Calculated properties

rev-vdW-DF2 on r²SCAN+rVV10 geometries gives Nb single atom + V_S(top) in free-standing GaS monolayer (remark: not checked against measurements; the atom pulls one of the sheet's from its place; leaving the opening costs more) a barrier to pass through the sheet from its deepest site of 2.64 eV.